transition-state theory on optB88-vdW//r2SCAN+rVV10 (no better than guessing on published processes) gives the initial uptake of tetrakis(tert-butoxo)hafnium with no inhibitor on bare Cu(111) versus amorphous Al2O3 with 7.2 OH per nm² (precursor at 10 Pa) (remark: r2SCAN+rVV10 missed its lab check on sticking probabilities; first steps on ideal surfaces, not a film's selectivity; one patch of a glass that a learned potential made; the limits are for a further step that takes 1 s or no time; the slab has a lower form; this approach missed its lab check on selectivity; uptake on Al2O3 is rough) a lower bound on log10 of the ratio of uptake rates, Cu(111) to Al2O3, at 250 °C of -4.0, a lower bound on log10 of the ratio of uptake rates, Cu(111) to Al2O3, at 350 °C of -6.5, an orders of magnitude by which uptake on Cu(111) is faster than on Al2O3 at 250 °C, upper limit of -1.0 and an orders of magnitude by which uptake on Cu(111) is faster than on Al2O3 at 350 °C, upper limit of -2.1.